Simulation summary

formula & symmetry & theory & result \\
\hline
Mg3AgAu6 & P21/m & r2SCAN & 4d-projected local density of states at the Fermi level per eV per silver atom 0.036; 5d-projected local density of states at the Fermi level per eV per gold atom 0.057 \\
Cs2F6KRu & Fm-3m & r2SCAN & convex hull distance ΔE_hull 0.0 meV atom⁻¹; E_coh per atom 4.04 eV/atom; D_calc 4.59 g/cm³ \\
Ir3Nb2Ru3 & Pmmm & r2SCAN & heat of formation -0.5 eV/atom \\
Ba2LaBiO6 & P21/c & r2SCAN & electron effective mass in a direction tilted 10 degrees from the perpendicular to the ab plane 0.47 m₀; electron mass transverse to that direction 0.57 m₀ \\
LaPtAl6 & P4/mmm & r2SCAN & lanthanum electric field gradient (V_zz) 8.44 ×10²¹ V/m²; La quadrupolar asymmetry parameter η_Q 0.00; size of the La NMR quadrupolar coupling C_Q 42.0 MHz; highest NQR transition frequency for La 9.00 MHz \\
MoRh2 & Cmcm & r2SCAN & modulus of elasticity in shear 146 GPa; modulus of elasticity in tension 376 GPa; transverse contraction ratio 0.29; D_calc 11.8 g/cm³; B 292 GPa; universal anisotropy 0.06 \\
B12BrCs3H12 & R-3m & HSE06 & calculated min. direct gap 6.05 eV; calculated E_g (with SOC) 5.92 eV; calculated E_g^dir (with SOC) 5.92 eV \\
Ba6N2Te3 & R-3c & r2SCAN+rVV10 & average QTAIM atomic volume of Ba 28.5 Å^3; average QTAIM atomic volume of N 20.7 Å^3; average QTAIM atomic volume of Te 53.0 Å^3 \\
SrLaPdGe2 & C2/m & r2SCAN & number of electrons in occupied 4s states per Ge atom 1.5; occupied Ge 4s band center relative to the Fermi level -8.20 eV; number of electrons in occupied 4p states per Ge atom 3.2; occupied Ge 4p band center relative to the Fermi level -1.97 eV \\
AuSe4Sn2 & Cc & r2SCAN+rVV10 & volume 26 Å³ per atom \\
Hf4RuRh3 & I4/mmm & r2SCAN & DOS(E_F) (with SOC) 0.72 per eV per atom; E_coh with spin-orbit coupling 6.62 eV/atom \\
Co2GeO3 & P-1 & r2SCAN+U & number of electrons in occupied 3d states per Co atom 7.2; occupied Co 3d band centre relative to the VBM -3.76 eV; number of electrons in occupied 4s states per Ge atom 1.3; occupied Ge 4s band centre relative to the VBM -5.87 eV; number of electrons in occupied 4p states per Ge atom 1.4; occupied Ge 4p band centre relative to the VBM -4.12 eV \\
Cu2Pd8Zr & C2/m & r2SCAN & ε′(633 nm) -9.1; imaginary permittivity ε″ at 633 nm 26 \\
ordered In0.5Al0.5Se & Cm & r2SCAN+rVV10 & effective mass of electrons 0.57 m₀ \\
Co9MoTa2 & P4/mmm & r2SCAN & bare conduction-electron plasma energy E_p 3.51 eV; smallest eigenvalue of the unscreened plasma frequency tensor 3.19 eV; lowest volume plasmon energy E_p 10.53 eV; solar absorptance at zero transmittance 37 %; VLT (10 nm film) 8 %; width of the hyperbolic frequency range 0.00 eV \\
Cl6CrInSn & P312 & r2SCAN+U+rVV10 & indium electric field gradient (V_zz) -0.67 ×10²¹ V/m²; In quadrupolar asymmetry parameter η_Q 0.01; size of the In NMR quadrupolar coupling C_Q 12.6 MHz; highest NQR transition frequency for In 2.10 MHz; chromium electric field gradient (V_zz) 0.111 ×10²¹ V/m²; Cr quadrupolar asymmetry parameter η_Q 0.07 \\
ThCo & Cmcm & r2SCAN & elastic stiffness constant C44 44.5 GPa; elastic stiffness constant C55 18.4 GPa; elastic stiffness constant C66 6.3 GPa \\
Sc2NiCuGa4 & Amm2 & r2SCAN & elastic stiffness constant C11 180 GPa; elastic stiffness constant C12 101 GPa; elastic stiffness constant C13 59.8 GPa; elastic stiffness constant C22 213 GPa; elastic stiffness constant C23 51.5 GPa; elastic stiffness constant C33 215 GPa \\
AgCaF6Pd & C2/c & HSE06 & calculated min. direct gap 1.83 eV \\
LaPSe4 & P2_1/m & HSE06 & calculated min. direct gap 2.15 eV; calculated E_g (with SOC) 2.09 eV \\
C9H18B10 & P-1 & r2SCAN+rVV10 & average QTAIM atomic volume of C 11.1 Å^3; average QTAIM atomic volume of H 9.0 Å^3; average QTAIM atomic volume of B 5.6 Å^3 \\
Rb2LaCeO4 & P2/m & r2SCAN+U shifted to the HSE06 gap & calculated energy difference ΔE (absorption onset minus band gap) 0.42 eV; threshold energy for direct absorption of 10 per micrometer 5.97 eV; linear absorption coefficient (direct transitions, 589 nm) 0.00 per μm; ideal solar cell efficiency η (thickness L = 0.5 μm, direct absorption) 7.5 % \\
ordered Cs1.5Rb0.5ReO4 & C2/m & r2SCAN & number of electrons in occupied 5p states per Cs atom 5.9; occupied Cs 5p band centre relative to the VBM -9.56 eV; number of electrons in occupied 4p states per Rb atom 5.9; occupied Rb 4p band centre relative to the VBM -11.81 eV; number of electrons in occupied 5d states per Re atom 4.2; occupied Re 5d band centre relative to the VBM -6.72 eV \\
O6Sb2TiZn & P1 & r2SCAN shifted to the HSE06 gap & threshold energy for direct absorption of 1 per micrometer 4.04 eV; calculated energy difference ΔE (absorption onset minus band gap) 0.23 eV; threshold energy for direct absorption of 10 per micrometer 4.27 eV; linear absorption coefficient (direct transitions, 589 nm) 0.00 per μm; ideal solar cell efficiency η (thickness L = 0.5 μm, direct absorption) 0.0 % \\